Computed values

formula	symmetry	case	functional	remark	result
Ba7I2F12	P-3m1	-	r²SCAN	-	net magnetization 0.00 μB/atom
Pt5Al6O12	P-62m	-	r²SCAN	-	atomic volume 10.7 Å3/atom
Cr3Au2Si6	Immm	-	r²SCAN	-	ΔEf -0.17 eV/atom
LiN₅Sc₂Ti₂	P1̄	-	HSE	-	ΔEf -1.71 eV/atom
Al₂BaF₂Mg₃O₁₀Si₂	P1̄	-	HSE	-	calculated electronic band gap 7.01 eV
SbAs3Se6	P21/m	(10-2) surface	r2SCAN+rVV10	about 0.4 eV more on a face of like energy	electron affinity χ from a semilocal functional 4.25 eV; semilocal ionization energy 4.88 eV
Ba₃O₄Zn	Pmm2	-	r²SCAN	-	net magnetization 0.00 μB/atom
Ir₂Si	R3̄m	-	r²SCAN	-	net magnetization 0.00 μB/atom
Co16Ni13	I-43m	-	r²SCAN	-	atomic volume 10.8 Å3/atom
Cu2Ni2Mo3O12	C2/c	-	r2SCAN+U	-	calculated direct gap Eg^dir 1.91 eV
spinel Y2CdSe4	Fd-3m	-	r²SCAN	-	high-frequency dielectric constant ε∞ (r2SCAN) 6.39
BaCu3	P-3	-	r²SCAN	-	ΔEf 0.06 eV/atom